{"compound": "α-cristobalite SiO2(101) with 4.9 single silanols per nm²", "system": "band of the antisymmetric C-H stretch of CH3 bonded to N (the higher in wavenumber of 2 such; 6 modes per cell) at the reacting site after the step Zr-O-H* + Hf(NMe2)4 → Zr-O-Hf(NMe2)3* + HNMe2 (earlier: ZrCl4 binds at O-H and loses Cl as HCl, then H2O replaces the grafted group's Cl with OH, releasing HCl (three times)), 1.6 nm² cell", "method": "r2SCAN+rVV10", "remark": "the product may have lower forms", "bond length averaged over the stretching bonds [Å]": 1.095, "longitudinal interatomic force constant (Cartesian IFC) of the bond [eV/Å²]": 29.2}